DFT results

As2BaCdSr (space group No. 36) by DFT (r2SCAN) -> density 5.282 g/cm³, mean distance to the nearest neighbour 2.930 Å, lattice constant a 4.548 Å, lattice constant b 17.66 Å, lattice constant c 7.631 Å, mean distance from the Cd site to its 4 nearest neighbours 2.794 Å